Calculated properties

At the rev-vdW-DF2 level, Ta(NH)Br(ads) → TaBr(ads) + NH(ads) on ε-TaN(10-11) (N termination) (remark: the saddle has no imaginary mode on a rigid slab) shows a tantalum-nitrogen distance in the activated complex (bond being broken) of 3.22 Å, a Bader charge on the adsorbate in the transition state (net) of -0.34 e and a ZPE correction to Ea,fwd of -0.02 eV.